First-principles data

La3 Nb1 O7 (Cmcm), oxygen vacancy defect, 16h position, fractional coordinates 0.12, 0.31, 0.53 | r2SCAN with HSE06 band edges (remark: further charges may be stable; The perfect crystal gains by a distortion that a defect or a carrier set off in another calculation, so it is probably unstable at 0 K, and these numbers are for the undistorted form) | unpaired electrons (charge +2) 0.00 | unpaired electrons (charge +1) 1
Ag1 Cu1 Sn1 Te4 Zn1 (I$\bar{4}$), zinc vacancy defect | r2SCAN+rVV10 with HSE06 band edges (remark: further charges may be stable) | unpaired electrons (charge -1) 1 | unpaired electrons (charge -2) 0.00
Ti3GeO8 (C222), N on O's site, site 4g at 0 0.2 0 | r2SCAN with HSE06 band edges (remark: further charges may be stable) | unpaired electrons (charge +3) 0.00 | unpaired electrons (charge +2) 1 | unpaired electrons (charge -1) 0.00
Se5 Te1 (C2), iodine dopant on a selenium site, Wyckoff position 4c at (0.11, 0.61, 0.34) | r2SCAN+rVV10 with HSE06 band edges | unpaired electrons (charge +1) 0.00 | unpaired electrons (charge 0) 1 | unpaired electrons (charge -1) 0.00 | unpaired electrons (charge -3) 0.00
Cu2MgO4 (I41/a), interstitial Cu | r2SCAN with HSE06 band edges (remark: further charges may be stable) | unpaired electrons (charge +3) 0.00 | unpaired electrons (charge +2) 1 | unpaired electrons (charge +1) 0.00
Li5 O5 Ta1 (C2/m), chlorine dopant on an oxygen site, 4i site at (0.16, 0, 0.82) | r2SCAN with HSE06 band edges (remark: further charges may be stable) | unpaired electrons (charge +1) 0.00 | unpaired electrons (charge 0) 1
Ba2 Hf1 S2 Se2 (I4/mmm), potassium dopant on a barium site | r2SCAN+rVV10 with HSE06 band edges (remark: further charges may be stable) | unpaired electrons (charge 0) 1 | unpaired electrons (charge -1) 0.00
Sr3InRhO6 (R-3c), F on O's site | r2SCAN with HSE06 band edges (remark: further charges may be stable) | unpaired electrons (charge +1) 0.00 | unpaired electrons (charge 0) 1 | unpaired electrons (charge -1) 0.00